Simulation summary

Crystal & Symmetry & Theory & Remark & Lowest zone-centre optic mode frequency (negative when imaginary) [cm⁻¹] \\
\hline
ordered HgSe0.2Te0.8 & No. 8 & DFT-PBEsol & doubtful: it relaxed to a cell whose proportions differ from the given one's by over 8% & 16.01 \\
Pt4Cu3 & I4/mmm & DFT-PBEsol & - & 54.13 \\
MgSc2SnO6 & P-3m1 & rigid-ion Morse (force field) & - & 39.85 \\
GaAlNP & No. 156 & PET-OMat-S (machine-learned potential) & - & 107.5 \\